We ran SevenNet-l3i5 (machine-learned potential) on the ordered CdS0.2Se0.8 (100) surface (space group Immm, no. 71) (3.9 Å thick film) and found that its specific surface energy is 0.2 J m-2. When the (11-20) surface of CsYMnBr6 (space group P312) (14.0 Å film) is calculated with HSE06, the specific surface energy is 0.1 J m-2. We ran HSE06 on BaTiS4 (space group C2/c, no. 15) and found that its calculated E_g (direct) is 2.362 eV. We ran r2SCAN+rVV10 on the PbO2 (110) surface (space group C2/m, no. 12) (8.8 Å thick film) and found that its specific surface energy is 1.3 J m-2. When Ag incorporated on the Cd sublattice (next to 1 S and 3 Te) in Cd3STe2 (space group P3m1, no. 156) (8.33% Ag doping) is calculated with HSE06 (remark: doubtful), the calculated largest energy gap near the Fermi level is 0.804 eV, the total spin magnetic moment of the cell is 0.000 μB and the highest spin moment of any atom is 0.000 μB. We ran HSE06 on N incorporated on the S sublattice in a sheet of GeS (3.7% N doping) (remark: doubtful: a missing or small moment may come from starting with too little spin, or none) and found that its workfunction is 6.3 eV. We ran r2SCAN on CsLiSnCl6 (space group P312, no. 149) and found that its ΔH_f is -1.6 eV per atom. When BaZn2Sb2 (space group I4/mmm, no. 139) is calculated with WC, the electronic density of states near the Fermi level (within about 0.4 eV) is 0.152 states/eV per atom. When Ni3Sn-type UPt3 is calculated with r2SCAN, the calculated VBM–CBM gap is 0.0 eV. As measured, UPt3 (P63/mmc) has a band gap of 0 eV (a metal, no gap). We ran PBEsol on Nb2Cr (space group I4/mmm) and found that its electronic density of states near the Fermi level (within about 0.4 eV) is 1.075 states/eV per atom. When Hf3Si (space group Pm-3m, no. 221) is calculated with HSE06 (remark: doubtful: it includes the strain energy of another functional's geometry), the ΔH_f is -0.2 eV per atom. When Hf2Zr4Si3 (space group Amm2, no. 38) is calculated with HSE06, the mean atomic volume is 19 Å^3/atom.